Simulation summary

Calculations on ZrTiN2 (space group P4/mmm) with DFT (PBEsol) yield a stiffness matrix element C13 of 121.9 GPa, a stiffness matrix element C44 of 137.3 GPa, a VRH Poisson's ratio of 0.244, an isotropic aggregate V<sub>P</sub> of 8.823 km s⁻¹, a transverse sound velocity v<sub>t</sub> of the polycrystalline aggregate of 5.135 km s⁻¹ and a Debye temperature from elastic constants of 770.0 K.

Calculations on HfNb<sub>7</sub>N<sub>8</sub> (space group Cmmm) with revTPSS yield a D(E) averaged from about 0.4 eV below to about 0.4 eV above E<sub>F</sub> of 0.429 states/eV per atom.